Computed values

| compound | symmetry | theory | average volume per atom [Å³/atom] |
|---|---|---|---|
| Al3 Ca1 K3 Mg5 P8 | No. 1 | r2SCAN | 22.7 |
| KLiAu | P4/nmm | PBEsol | 26.4 |
| Na11AgBiNb3O16 | Cm | r²SCANh | 12.3 |
| Cu2 Li1 S4 Sb1 | No. 121 | HSE06 | 20.4 |